Simulation summary

## F-terminated amorphous HfO2 (6.7 F nm⁻²), surface Hf atom (bonded to 4 O and 2 F, and to F of the adsorbate; 3.3 Å below the adsorbate-free surface's top heavy atom) beside intact adsorbed MoF6, coverage 0.84 per nm²
PBEsol ΔSCF on r²SCAN+rVV10 geometries results
remark: its lab check passed, but had no case like this; one small patch, and a learned potential made the glass; the surface is metastable, as it has a lower form; a bond of the surface opens; less sure for a transition metal in a compound
Hf 4f7/2 relative binding energy (substrate line set to zero): 0.75 eV

## fluorinated β-Ga2O3(010) with 2.9 terminal F and 8.7 μ-F per nm², Hf atom (in Cl3Hf; bonded to 3 Cl, and to 3 F of the surface) of reacted HfCl4 (split into Cl3Hf (on F and Ga) and Cl (on Ga)), coverage 0.73 per nm²
HSE06 ΔSCF on r²SCAN+rVV10 geometries results
remark: not checked against measurements; the surface is metastable, as it has a lower form; other products may be lower; less sure for a transition metal in a compound
Hf 4f7/2 core-level shift with respect to Hf bound to 4 Cl atoms in gaseous HfCl4: 0.03 eV

## amorphous SiO2 (OSiMe3: 2.1 nm⁻², OH: 2.1 nm⁻²), Hf atom (bonded to 4 I, and to 2 O of the surface) of intact adsorbed HfI4, coverage 0.69 per nm²
HSE06 ΔSCF on r²SCAN+rVV10 geometries results
remark: not checked against measurements; one small patch, and a learned potential made the glass; the surface is metastable, as it has a lower form; less sure for a transition metal in a compound
Hf 4f7/2 core-level shift with respect to Hf bound to 4 I atoms in gaseous HfI4: -1.58 eV